compound  space group  case  functional  volume [Å³/atom]
CdBeSSe  P3m1  biaxially strained by -3.6% in the (0001) plane  PBEsol+D3(BJ)  19